Simulation summary

## stack of α-In2Se3 (fourfold side up), α-In2Se3 (fourfold side down) and α-In2Se3 (fourfold side down) (bottom to top) in AcBbA CaAbC BcCaB stacking, stacking order: bottom → top, anions: uppercase
rev-vdW-DF2 with spin-orbit coupling results
remark: not checked against measurements; rough, as the gap is nearly or fully closed
electrostatic potential offset of layer 2 relative to layer 1 (averaged over each layer's atoms, layers labelled from the bottom): 174.6 mV
electrostatic potential offset of layer 3 relative to layer 2 (averaged over each layer's atoms, layers labelled from the bottom): -759.9 mV

## gaseous BH2(OtBu), name: (tert-butoxy)borane
binary-encounter-Bethe (BEB) theory on G0W0 levels//ωB97X-D3(BJ) results
remark: this method missed its lab check
maximum total EI cross section: 15.4 Å²

## amorphous In-Ga-Zn oxide (In:Ga:Zn = 3:2:1), Ga atom (bonded to 5 O at 1.84 to 2.13 Å), defect-free, quenched sample 3
LAK on r2SCAN geometries results
remark: such values missed their lab check; a learned potential made the glass
C_Q (e²qQ/h) of ⁷¹Ga: -25.6 MHz

## amorphous Al2O3 with 7.2 OH per nm², surface Al atom (bonded to 5 O; 3.6 Å below the adsorbate-free surface's top heavy atom) beside intact adsorbed Ti(OiPr)4, coverage 0.45 per nm²
r2SCAN on r2SCAN+rVV10 geometries results
remark: one small patch, and a learned potential made the glass; the surface is metastable, as it has a lower form; a bond of the surface opens
net Bader charge of the aluminum atom in the ground state: 2.50 e
QTAIM charge of Al in the presence of the core hole, including the hole's charge: 2.98 e